Computed values

formula & symmetry & method & electronic band gap (r2SCANh hybrid meta-GGA) [eV] & offset of the lowest direct bandgap above the fundamental bandgap with the r2SCANh hybrid functional [eV] \\
\hline
Mn$_{3}$O$_{8}$Ti$_{3}$ & No. 12 & r2SCANh & 1.07 & 0.19 \\
thortveitite-type manganese pyroarsenate & - & r2SCANh & 2.97 & 0.00 \\
Cl$_{6}$CrRu & No. 13 & r2SCANh & 1.62 & 0.03 \\
Al$_{2}$CrO$_{8}$Zn$_{3}$ & No. 12 & r2SCANh & 1.29 & 0.11 \\